Calculated properties

* amorphous In-Ga-Zn oxide (In:Ga:Zn = 1:3:6), Ga atom (neighbours O at 1.86, 1.90 and 1.91 Å; H at 1.59 Å; nearest metal Zn at 2.90 Å; 1.59 Å from the defect) at an O vacancy holding two H (charge +2; as one H on metal and a hydroxyl; the missing O was bonded to 1 Ga and 3 Zn; nearest metals Ga at 1.8 Å, Zn at 2.1 Å, Zn at 2.3 Å, Zn at 2.8 Å and Zn at 3.3 Å): r²SCAN (remark: such values missed their lab check; a learned potential made the glass; the structure isn't a minimum in HSE06) ⁷¹Ga C_Q -11.1 MHz, quadrupolar asymmetry 0.38
* amorphous In-Ga-Zn-O (In:Ga:Zn = 2:2:1), Ga atom (bonded to 4 O; 3.50 Å from the defect) at interstitial H (charge -1; as a hydroxyl; nearest metals Zn at 2.4 Å, Zn at 2.5 Å, In at 2.8 Å, In at 2.9 Å and In at 2.9 Å): r²SCAN (remark: such values missed their lab check; a learned potential made the glass; metals trap two of the electrons, and in HSE06 such forms are almost never as stable as charge +1; includes a lasting rearrangement of the glass) ⁷¹Ga C_Q -14.0 MHz, quadrupolar asymmetry 0.86
* a-InGaZnO$_{4}$, Ga atom (neighbours O at 1.89, 1.89, 1.92 and 2.01 Å; H at 1.75 Å; nearest metal Ga at 2.95 Å; 1.75 Å from the defect) at interstitial H (charge -1; as H on metal; nearest metals Ga at 1.8 Å, In at 2.0 Å, Zn at 2.3 Å, Ga at 2.9 Å and In at 3.2 Å): r²SCAN (remark: such values missed their lab check; a learned potential made the glass; usually not the lowest form at this charge; includes a lasting rearrangement of the glass) ⁷¹Ga C_Q 16.0 MHz, quadrupolar asymmetry 0.21
* amorphous Ga-Zn oxide (Ga:Zn = 2:1), Ga atom (bonded to 4 O; 3.62 Å from the defect) at an O vacancy holding one H (charge -1; as H on metal; the missing O was bonded to 2 Ga and 1 Zn; nearest metals Ga at 1.4 Å, Zn at 1.5 Å, Ga at 2.1 Å, Zn at 3.1 Å and Ga at 3.3 Å): LAK on r2SCAN geometries (remark: such values missed their lab check; a learned potential made the glass; metals trap two of the electrons, and in HSE06 such forms are almost never as stable as charge +1) ⁷¹Ga C_Q -16.0 MHz
* a-GaZnO (Ga:Zn = 5:1), Ga atom (bonded to 5 O; to 4 O without the defect; 2.56 Å from the defect) at interstitial H (charge -1; as a hydroxyl; nearest metals Ga at 2.6 Å, Zn at 2.7 Å, Ga at 3.1 Å, Ga at 3.2 Å and Ga at 3.3 Å): HSE06 on r2SCAN geometries (remark: such values missed their lab check; a learned potential made the glass; metals trap two of the electrons, and in HSE06 such forms are almost never as stable as charge +1; includes a lasting rearrangement of the glass) ⁷¹Ga C_Q 9.4 MHz
* amorphous In-Ga-Zn-O (In:Ga:Zn = 1:3:2), Ga atom (bonded to 4 O at 1.81 to 1.92 Å) (the lower in coupling of 2 such), melt-quench model no. 5, without defects: r²SCAN (remark: such values missed their lab check; a learned potential made the glass) ⁷¹Ga C_Q 18.5 MHz, quadrupolar asymmetry 0.79
* a-InGaO (In:Ga = 3:1), Ga atom (bonded to 4 O; 3.65 Å from the defect) at interstitial H (charge -1; as H on metal; nearest metals In at 1.8 Å, In at 2.0 Å, Ga at 2.4 Å, In at 2.9 Å and In at 3.5 Å): r²SCAN (remark: such values missed their lab check; a learned potential made the glass; usually not the lowest form at this charge; includes a lasting rearrangement of the glass) ⁷¹Ga C_Q 21.7 MHz, quadrupolar asymmetry 0.25
* amorphous In-Ga-Zn-O (In:Ga:Zn = 1:2:1), Ga atom (neighbours O at 1.80, 1.85 and 1.86 Å; H at 1.58 Å; nearest metal Zn at 2.98 Å; 1.58 Å from the defect) at an O vacancy holding one H (charge -1; as H on metal; the missing O was bonded to 3 Ga; nearest metals Ga at 1.4 Å, Zn at 2.0 Å, Ga at 2.3 Å, Zn at 3.0 Å and Ga at 3.2 Å): LAK on r2SCAN geometries (remark: such values missed their lab check; a learned potential made the glass; metals trap two of the electrons, and in HSE06 such forms are almost never as stable as charge +1) ⁷¹Ga C_Q 9.7 MHz, quadrupolar asymmetry 0.69